dielectric-dependent PBE0 run on amorphous Al0.7Y0.3O1.5 on monolayer MoTe2 (remark: a learned potential made the glass; this method failed its lab check) finished: computed insulator bandgap Eg = 6.576 eV
dielectric-dependent PBE0 run on Si–a-Zr0.7Ti0.3O1.45N0.36 interface (remark: a learned potential made the glass; this method failed its lab check) finished: computed insulator bandgap Eg = 3.906 eV